MoTaN2 in P4/mmm
functional: PET-OMAD-S (machine-learned potential)
elastic constant C44: 47.53 GPa
Poisson's ratio (Hill average): 0.370
longitudinal speed of sound in a polycrystal: 6.064 km/s
transverse speed of sound in a polycrystal: 2.752 km/s
elastic Debye temperature: 425.7 K

trigonal Se in P3221
functional: PBEsol+D3(BJ)
elastic constant C44: 55.83 GPa
experiment: C44 = 14.8 GPa (trigonal, single crystal, 298 K)